Simulation summary

compound; symmetry; system; method; result
AgSc₃CdMg; I4/mmm, No. 139; -; HSE06 hybrid DFT; atomic volume 21.7 Å³/atom
Bi₃Pd₈Sr₄Sb; Fmm2, No. 42; +3% biaxial strain in the (010) plane; r2SCAN meta-GGA; atomic volume 25.1 Å³/atom
ordered LaScHf₀.₅Zr₀.₅Pt₂; C222, No. 21; -; r2SCAN+SOC; formation energy per atom -1.06 eV per atom
C15 LaFe2; Fd-3m; -; DFT (PBEsol); "DOS within ~0.2 eV of EF 1.124 states/eV per atom; spin polarization near the Fermi level -42.22 %; Voigt–Reuss–Hill shear modulus 32.63 GPa; modulus of elasticity (Hill average) 87.86 GPa; stiffness matrix element C11 132.7 GPa; stiffness matrix element C12 76.63 GPa"
ordered CsMg₀.₅Zn₀.₅P; P4̄m2, No. 115; -; DFT (PBEsol); computed direct band gap 0.764 eV
Co₃PdSiGe₃; Cm, No. 8; -1.6% biaxial strain in the (100) plane; r2SCAN meta-GGA; "unit cell dimension a 11.84 Å; b-axis length 3.532 Å; c-axis length 5.344 Å; ρ_calc 8.268 g/cm³; nearest-neighbor distance averaged over all atoms 2.309 Å; d_min(Co–first shell) 2.211 Å"
Al₄NiCo₅Ti₂; I4/mmm, No. 139; +0.5% uniaxial strain along [001]; r2SCAN meta-GGA; computed electronic band gap 0.00 eV
2H-ScCuO2; P63/mmc; -0.75% uniaxial strain along [0001]; HLE17; electron band mass 1.52 m_e